First-principles data

[PBE0-D3(BJ)] gaseous CuCl: Cu-Cl bond distance, center to ligand = 2.050 Å, q_IAO of the central Cu = 0.60 e, net atomic charge of the central copper atom by Bader partitioning = 0.56 e